Simulation summary

We ran HSE06 on PtK2F6 (Fm-3m, cubic) and found that its theoretical smallest direct gap is 4.969 eV. When Ni2Ga2Ge (P-3m1) is calculated with PBEsol, the volume is 13.6 Å³ per atom. We ran HSEsol+SOC on TiZrHfTeS5 (P1, triclinic) (remark: doubtful: it includes the strain energy of another functional's geometry) and found that its energy of mixing from HfZrTiS6 and HfZrTiTe6 in the P312 structure is 8.136 meV/atom. When K3H2Cl (P-3m1) is calculated with PBEsol+D3(BJ)-ATM, the energy of formation is -0.88 eV per atom. When CsVBr6 (C2/m) is calculated with PBEsol, the volume is 33.6 Å³ per atom. When Al3Fe2 (I4/mmm, tetragonal) is calculated with r2SCAN, the density of states within about 0.4 eV of the Fermi level is 0.824 states/eV per atom, the spin polarisation near the Fermi level is -22.73 % and the largest spin moment on one atom is 0.144 μB. We ran r2SCAN on AuAl4Si (P4/mmm) and found that its density of states within about 0.2 eV of the Fermi level is 0.230 states/eV per atom. When HfGe (P63/mmc, hexagonal) (optimized from the NiAs prototype) is calculated with PBEsol, the density of states within about 0.2 eV of the Fermi level is 0.375 states/eV per atom, the mean Fermi velocity is 4.415 10⁵ m/s, the Drude plasma energy (mean over directions) is 3.500 eV, the Drude plasma energy (in the basal plane) is 3.422 eV, the Drude plasma energy (along c) is 3.651 eV and the resistivity times mean free path, ρλ (mean over directions) is 22.58 10⁻¹⁶ Ω m². When IrV (Pm-3m, cubic) is calculated with SCAN, the energy of formation is -0.42 eV per atom. When Ag2CdSnS2Se2 (Fmm2) is calculated with LDA (remark: doubtful: it includes the strain energy of another functional's geometry), the energy of formation is -0.31 eV per atom. When SrAcAlO4 (I4mm) is calculated with r2SCAN, the theoretical band gap is 3.70 eV. When CaPbF4 (I41/amd, tetragonal) is calculated with LDA, the volume is 14.4 Å³ per atom.